DFT results

## KHO (P2$_{1}$/c), (010) facet, 9.8 Å film
r²SCAN results
vertical distance between the film's topmost and bottommost nuclei: 9.201 Å
shortest interatomic distance: 0.962 Å